Simulation summary

BaLaFeO4 (space group I4mm); r2SCAN+U; splitting between the top valence band and the next same-spin band: 0.10 eV
Na6Fe2(CO3)4(SO4) (space group Fddd); r2SCAN+U; splitting between the top valence band and the next same-spin band: 0.00 eV
Rb2Tb2NpS6 (space group C2/m); r2SCAN+rVV10; splitting between the top valence band and the next same-spin band: 0.02 eV
CaCoN (space group P4/mmm, #123); DFT (r2SCAN); splitting between the top valence band and the next same-spin band: 0.32 eV